Simulation summary

r2SCAN+DMFT at 600 K with no U on the anions and a fixed double counting predicts that VWO4 (P-1) (double counting: fixed, bands: r2scan, kelvin: 600, wavelength: 633) (remark: as a metal, which may be false) has a PM-phase bandgap Eg in the DMFT calculation of optical spectra of 0.0 eV, an α(633 nm) from DMFT of 23.6 per μm and a daylight transmittance of a 10 nm film of the metal from dynamical mean-field theory of 72 %.